AlCaSbTe (space group No. 186) / r²SCAN+rVV10 / crystal density 4.25 g/cm³ / formation energy ΔEcp relative to the most competing phases 186 meV per atom / cohesive energy 3.71 eV per atom
HgScIO6 (space group P-31c) / r²SCAN+rVV10 / crystal density 6.65 g/cm³ / formation energy ΔEcp relative to the most competing phases -12 meV per atom / cohesive energy 3.97 eV per atom
CuNi5B6 (space group No. 38) / DFT (r2SCAN) / crystal density 7.25 g/cm³ / formation energy ΔEcp relative to the most competing phases 68 meV per atom / cohesive energy 5.47 eV per atom / density of states at the Fermi energy 0.36 per eV per atom
BePt4Ge2Si (space group No. 4) / DFT-PBEsol / crystal density 13.58 g/cm³ / formation energy ΔEcp relative to the most competing phases 14 meV per atom / density of states at the Fermi energy 0.27 per eV per atom
alpha-GeS / r²SCAN+D4 / crystal density 4.14 g/cm³ / formation energy ΔEcp relative to the most competing phases 35 meV per atom [lab value: density 4.24 g/cm³ (single crystal, 298 K)]
CuIn27As27I (space group R3) / HSEsol / crystal density 5.70 g/cm³ / formation energy ΔEcp relative to the most competing phases 26 meV per atom
Ra3Cl (space group No. 182) / DFT (r2SCAN) / crystal density 5.08 g/cm³ / formation energy ΔEcp relative to the most competing phases 65 meV per atom / cohesive energy 2.43 eV per atom / density of states at the Fermi energy 0.35 per eV per atom
In3Zr6C4 (space group No. 194), without spin polarization / DFT (r2SCAN) / crystal density 7.02 g/cm³ / cohesive energy 6.36 eV per atom / density of states at the Fermi energy 0.198 per eV per atom